Computed values

amorphous SiO₂ with 4.1 OH/nm², reaction O-H* + InMe3 → O-InMe2* + CH4 (InMe3 = trimethylindium), 1.45 nm² cell by ωB97M-V//r2SCAN+rVV10 with a CCSD(T) cluster correction (remark: r2SCAN+rVV10 missed its lab check on barriers; one patch of a glass that a learned potential made; the slab has a lower form) => saddle-point energy relative to the isolated reactants -0.39 eV
aluminum nitride, native nitrogen interstitial (Nᵢ), charge -2, spin 1/2, about Cs symmetry, nucleus: N with 4 Al at 1.82 to 1.97 Å, 2.46 Å from the atom with the most spin by PBEsol on HSE06 geometries (remark: this charge is never the stable one) => ¹⁴N isotropic hyperfine coupling constant 16.4 MHz, ¹⁴N anisotropic hyperfine constant b (A∥ = a + 2b) 3.24 MHz, ¹⁴N nuclear quadrupole coupling constant -0.58 MHz, spin-up minus spin-down electron count in the atom's Voronoi cell 0.067 electrons
cristobalite-like germanium diselenide (No. 122), substitutional molybdenum impurity at the germanium site (Mo_Ge) by r2SCAN+rVV10 => net atomic charge of Mo from Bader analysis, defect charge state +2 1.32 e, net atomic charge of Mo from Bader analysis, defect charge state +1 1.28 e, net atomic charge of Mo from Bader analysis, defect charge state -1 1.10 e
OH-covered monoclinic HfO₂(1̄11) (2.3 terminal OH nm⁻², 2.3 bridging OH nm⁻²), band of the skeletal bend at Mo bonded to five C and O (mixed with the skeletal bend at O bonded to C and Hf; skeletal bend at C bonded to Mo and O; the 3rd highest in wavenumber of 3 such; one mode per cell) at the reacting site after the step Mo(CO)6 → Mo(CO)5* + CO, 1.3 nm² cell by GGA-PBEsol (remark: not checked against measurements; the product may have lower forms; rough, from few k-points) => infrared intensity per cell, sum of the two in-plane polarizations 7.0 km/mol
Gd-doped tetragonal (P42/nmc) Hf₀.₅Zr₀.₅O₂ with Gd on 6.25% of cation sites and compensating vacancies on 1.56% of O sites, clamped to the polar phase's (111) plane at +2% biaxial strain, in its own lowest orientation, one quasi-random Hf15Zr15Gd2O63 cell by r2SCAN+rVV10 (remark: this method missed its lab check; the tetragonal cell is distorted, and is tetragonal only on average) => energy relative to the polar orthorhombic Pca2_1 film 8.9 meV per formula unit
amorphous InGaZnO₄ cooled from the melt at 3 K/ps, Zn atom (bonded to 4 O; 3.76 Å from the defect) at an O vacancy holding two H (charge +2; as one H on metal and a hydroxyl; the missing O was bonded to 1 In, 1 Ga and 2 Zn; nearest metals Ga at 1.9 Å, Zn at 2.1 Å, Zn at 2.5 Å, In at 2.6 Å and Ga at 3.5 Å) by r2SCAN meta-GGA (remark: such values missed their lab check; a learned potential made the glass; includes a lasting rearrangement of the glass) => QCC C_Q for Zn-67 28.0 MHz, EFG asymmetry parameter η 0.53
pristine Ru(0001), ordered monolayer of the phosphonic acid C12H11O3P (R-PO(OH)2 → RPO3H* + ½ H2, R = biphenyl-4-yl) by r2SCAN+rVV10 on rev-vdW-DF2 geometries (remark: this kind of calculation missed its lab check) => most favourable monolayer density in terms of energy per molecule (of 3.17, 3.97 and 4.54) 3.97 molecules/nm²
surface reaction CH₂CH* + O* ⟶ C₂H₂* + OH* on the Ir(211) slab by harmonic transition-state theory on optB88-vdW//rev-vdW-DF2 (remark: the same calculation in rev-vdW-DF2 missed its lab check on barriers) => lg(k_f/s⁻¹) at 200 °C, site-normalised, unit coverages -7.0, lg(k_f/s⁻¹) at 300 °C, site-normalised, unit coverages -3.6, lg(k_f/s⁻¹) at 400 °C, site-normalised, unit coverages -1.2, log10(k_rev/s⁻¹) at 300 °C, per site at unit coverages -3.4
surface reaction MoF₂* + H* ⟶ MoF* + HF* on the Mo(111) slab by r2SCAN+rVV10//rev-vdW-DF2 (remark: this method puts whole depositions too far uphill) => ΔE of reaction with adsorbates at infinite separation 1.82 eV
Si–O bond cleavage in Si(OSiH₃)₃-OH (a cluster model of SiO₂) by H₂O₂ in aqueous solution with the reagent's O–O bond left intact, 3 further explicit waters, etchant at 1 mol/L, associative path by ωB97M-V/C-PCM//B3LYP-D4 (remark: this method missed its lab check) => free energy of the pre-reaction complex with respect to the isolated reactants at 25 °C 24.1 kJ/mol, Gibbs free energy of the first transition state (Si-O bond formation and 3 H transfers) relative to the separated reactants at 25 °C 94.9 kJ/mol, Gibbs free energy change for forming the intermediate adduct from the separated reactants at 25 °C 72.1 kJ/mol, ΔG of TS2 vs. separated reactants (Si–O cleavage, 25 °C) 76.8 kJ/mol, ΔG of the product complex vs. separated reactants (25 °C) 36.9 kJ/mol
dimerized Si(100)-(2×1) slab bearing one OH per dimer along one side of the row and one H per dimer along the other, HfCl4 adsorbed, 1.18 nm² cell by ωB97M-V//r2SCAN+rVV10 (remark: not checked against measurements) => non-dissociative adsorption energy (negative if bound) -1.44 eV
Cl abstraction from SiCl₂OC(CH₃)(CHC(CH₃)(O))* by the Ru/Si-terminated CsCl-type RuSi(110) surface to give SiClOC(CH₃)(CHC(CH₃)(O))* and Cl* by RPBE//rev-vdW-DF2 (remark: the saddle has no imaginary mode on a rigid slab) => activation energy (E_a) relative to the adsorbed reactant state 0.67 eV